HSE gives a bismuth dopant on an arsenic site (Bi_As) in cubic GaAs (neutral charge state) a d(Bi–Ga) for the 4 closest Ga atoms of 2.63 Å and a harmonic bismuth–gallium stretch constant for the 4 closest gallium atoms of 6.9 eV/Å².